Calculated properties

When neutral interstitial hydrogen (H_i) in SrPdF6 (R-3) (cell size N_atoms = 32) is calculated with PBEsol, the computed highest occupied to lowest unoccupied eigenvalue gap is 0.331 eV.